Computed values

Crystal; Space group; System; Functional; Remark; Result
cesium rubidium gold telluride Cs3Rb3Au2Te2; R3; -; GGA-PBE; -; energy of formation -0.7 eV per atom
CsCoO2; C2/c; -; r²SCAN; -; energy of formation -1.5 eV per atom
lithium titanium rhenium oxide LiTiReO6; P312; element: Li; PBEsol, harmonic; -; "lowest optical phonon at Γ (negative if imaginary) by PBEsol -154 cm⁻¹; highest phonon at Γ without the LO shift by PBEsol 803 cm⁻¹; lowest phonon among the waves that double the cell (negative if imaginary) by PBEsol -139 cm⁻¹; most imaginary phonon (negative, or 0 if there is none) by PBEsol -154 cm⁻¹; top of the phonon spectrum by PBEsol 806 cm⁻¹"
Ti5Ni2Be11 intermetallic; R-3m; -; r²SCAN; -; energy of formation -0.3 eV per atom
GdMoO4Cl; C2/m; -; r²SCAN; -; "largest atomic moment 6.88 μB; magnetisation 0.00 T; lead of parallel spins over the best other order 0.0 meV per magnetic atom"
strontium technetium oxide SrTc2O8; I4/m; -; GGA-PBE; -; energy of formation -1.9 eV per atom
GdMoO3; Pnma; -; r²SCAN; -; volume 12 Å³ per atom
Ta2Co4RhIr intermetallic; P4/mmm; -; r²SCAN; -; volume 13 Å³ per atom
Ti2TaO6Br; Cmcm; -; r²SCAN+rVV10, averaged at 300 K; -; mean hole mass 2.70 mₑ
Sr2Ca2Fe4O11; C2; -; r²SCAN+U; -; net moment 0.0 μB per atom
cesium iron oxide Cs4Fe2O5; C2; -; r²SCAN+rVV10; -; energy of formation -1.7 eV per atom
terbium manganese tungsten oxide TbMnWO6; P21/c; -; r²SCAN+U; 4f moments left out; net moment 0.4 μB per atom
Ti2Mn4Au3 intermetallic; P4/nmm; transition: Néel; PBE force theorem; -; "Curie-Weiss temperature by the force theorem -883 K; magnon bandwidth by the force theorem 250 meV; magnon speed by the force theorem 48.9 km/s"
lithium erbium nickel silicide LiErNiSi; F-43m; -; a learned potential, which relaxed it where DFT didn't; -; "volume, as a learned potential alone relaxes it 14.66 Å³ per atom; formation energy, as a learned potential alone relaxes it -0.553 eV per atom; energy above rivals, as a learned potential alone relaxes it 87 meV per atom"
K2PdBi2 intermetallic; Cmcm; -; HSE; -; theoretical least direct gap 0.87 eV
cubic perovskite AgMgF3; Pm-3m; -; HSE; -; net moment 0.0 μB per atom
CdZr2N2Cl4; P63mc; -; r²SCAN+rVV10; -; "shear modulus 20 GPa; Young's modulus 50 GPa"
lutetium manganese silicide LuMnSi; P4/nmm; -; r²SCAN; -; net moment 0.0 μB per atom
ZnSiF6; R-3; -; GGA-PBE; -; net moment 0.0 μB per atom
Cs2PbCuCl6; I4/mmm; -; r²SCAN+rVV10; -; "density 4.41 g/cm³; energy above competing phases 13 meV/atom; cohesive energy 3.31 eV/atom"
strontium titanium bismuth oxide SrTi2Bi2O; P4/mmm; -; r²SCAN; -; net moment 0.0 μB per atom
lithium magnesium zinc phosphide Li2MgZnP2; R3m; -; HSE; -; energy of formation -0.7 eV per atom
strontium iron osmium oxide Sr2FeOsO6; I4/m; -; r²SCAN+U; -; "density 7.05 g/cm³; energy above competing phases -73 meV/atom"
lithium tin phosphide LiSn2P2; R-3m; -; rev-vdW-DF2; -; volume 22 Å³ per atom